* first transition state in the aqueous cleavage of the Si-O bond of Si(CH3)(OH)2-OSiH3 (a cluster model of a low-k organosilicate) by water, 2 further explicit waters, in pure water, associative path; at this point: Si-O forms and 2 H transfers: B3LYP-D4/C-PCM internuclear distance of the scissile Si–O bond to the leaving group 1.803 Å, absolute value of the imaginary frequency 351 1/cm, length of the forming Si–O bond 1.804 Å, angle between the forming bond and the leaving-group bond 174 deg
* intermediate in the aqueous cleavage of the Si-O bond of Si-OH at a corner of the cage Si4O6, whose other corners bear H (a cluster model of SiO2) by F⁻, 3 further explicit waters, etchant at 1 mol/L, associative path; at this point: adduct: B3LYP-D4/C-PCM internuclear distance of the scissile Si–O bond to the leaving group 1.673 Å, d(Si–F) of the new bond 1.691 Å, ∠(new bond, bond to LG) 87 deg
* second intermediate in the aqueous cleavage of the Si-O bond of Si(CF3)(OH)2-OSiH3 (a cluster model of a low-k film or a silane's monolayer) by HF2⁻, 3 further explicit waters, etchant at 1 mol/L, associative path; at this point: adduct: B3LYP-D4/C-PCM internuclear distance of the scissile Si–O bond to the leaving group 1.923 Å, d(Si–F) of the new bond 1.648 Å, ∠(new bond, bond to LG) 84 deg
* fourth transition state in the aqueous cleavage of the Si-O bond of Si-OH at a corner of the cage Si4O6, whose other corners bear H (a cluster model of SiO2) by water, 3 further explicit waters, in pure water, associative path; at this point: Si-O breaks: B3LYP-D4/C-PCM internuclear distance of the scissile Si–O bond to the leaving group 2.326 Å, absolute value of the imaginary frequency 110 1/cm
* the gas-phase protolysis Si(OCH3)4 + HBr → SiBr(OCH3)3 + CH3OH: ωB97X-D3(BJ) R_Si–O (reacting bond in reactant 1) 1.63 Å, Mayer bond order of the reacting Si-O bond in the first reactant 1.21, net charge on the Si atom in reactant 1 by Hirshfeld partitioning 0.55 e, length of the reacting H–Br bond in the second reactant 1.42 Å, H-Br Mayer BO (reacting bond, reactant 2) 0.99
* second transition state in the aqueous cleavage of the Si-O bond of SiF3-OAl(OH)2(H2O) (a cluster model of a silicate of Al) by water, 3 further explicit waters, in pure water, associative path; at this point: H transfer: B3LYP-D4/C-PCM internuclear distance of the scissile Si–O bond to the leaving group 1.681 Å, absolute value of the imaginary frequency 603 1/cm
* TS1 for Si–O bond cleavage in Si(OSiH3)3-OSiH3 (SiO2 cluster model) by aqueous H2F3⁻, 3 further explicit waters, etchant at 1 mol/L, associative path; at this point: Si-F forms: B3LYP-D4/C-PCM internuclear distance of the scissile Si–O bond to the leaving group 1.644 Å, absolute value of the imaginary frequency 120 1/cm, length of the forming Si–F bond 2.143 Å, angle between the forming bond and the leaving-group bond 81 deg
* second transition state in the aqueous cleavage of the Si-O bond of SiF3-OSn(OH)3 (a cluster model of a silicate of Sn) by HF, 3 further explicit waters, etchant at 1 mol/L, associative path; at this point: 2 H transfers: B3LYP-D4/C-PCM internuclear distance of the scissile Si–O bond to the leaving group 1.657 Å, absolute value of the imaginary frequency 504 1/cm
* the first transition state in the aqueous cleavage of the Si-O bond of Si(OH)3-OB(OH)2 (a cluster model of borosilicate glass) by H2F3⁻, 3 further explicit waters, etchant at 1 mol/L, associative path; at this point: Si-F forms: B3LYP-D4/C-PCM internuclear distance of the scissile Si–O bond to the leaving group 1.657 Å, absolute value of the imaginary frequency 155 1/cm, length of the forming Si–F bond 2.255 Å, angle between the forming bond and the leaving-group bond 178 deg
* the first transition state in the aqueous cleavage of the Si-O bond of SiF3-OTi(OH)3 (a cluster model of a silicate of Ti) by F⁻, 3 further explicit waters, etchant at 1 mol/L, associative path; at this point: Si-F forms: B3LYP-D4/C-PCM internuclear distance of the scissile Si–O bond to the leaving group 1.569 Å, absolute value of the imaginary frequency 82 1/cm, length of the forming Si–F bond 2.487 Å, angle between the forming bond and the leaving-group bond 82 deg
* second transition state in the aqueous cleavage of the Si-O bond of Si(CH2CH2CF3)(CH3)2-OSiH3 (a cluster model of a silylated oxide or low-k film) by water, 3 further explicit waters, in pure water, associative path; at this point: Si-O breaks and H transfer: B3LYP-D4/C-PCM internuclear distance of the scissile Si–O bond to the leaving group 2.134 Å, absolute value of the imaginary frequency 145 1/cm
* first transition state in the aqueous cleavage of the Si-O bond of Si(CH3)(OH)2-OSiH3 (a cluster model of a low-k organosilicate) by F⁻, 6 further explicit waters, etchant at 1 mol/L, associative path; at this point: Si-F forms: B3LYP-D4/C-PCM internuclear distance of the scissile Si–O bond to the leaving group 1.705 Å, absolute value of the imaginary frequency 122 1/cm, length of the forming Si–F bond 2.155 Å, angle between the forming bond and the leaving-group bond 172 deg
* the transition state of the gas-phase ligand exchange MoO2(acac)2 + SiH(CH3)3 → MoH(O)2(acac) + Si(CH3)3(OC(CH3)(CHC(CH3)(O))), singlet path; acac: acetylacetonate: ωB97X-D3(BJ) length of the forming Si–O bond 2.10 Å, Mayer bond order of the developing silicon–oxygen bond 0.42
* the third transition state in the aqueous cleavage of the Si-O bond of SiF3-OSi(OH)3 (a cluster model of SiO2) by water, 6 further explicit waters, in pure water, associative path; at this point: H transfer: B3LYP-D4/C-PCM internuclear distance of the scissile Si–O bond to the leaving group 1.852 Å, absolute value of the imaginary frequency 462 1/cm
* Si(OH)3-OC(O)CH3 (solvent: water), bond at the dash intact, prior to any attack: B3LYP-D4/C-PCM internuclear distance of the scissile Si–O bond to the leaving group 1.675 Å
* third transition state in the aqueous cleavage of the Si-O bond of SiF2-O in the ring SiF2O(SiH2O)3 (a cluster model of SiO2) by H3PO4, 3 further explicit waters, etchant at 1 mol/L, associative path; at this point: Si-O breaks: B3LYP-D4/C-PCM internuclear distance of the scissile Si–O bond to the leaving group 2.317 Å, absolute value of the imaginary frequency 149 1/cm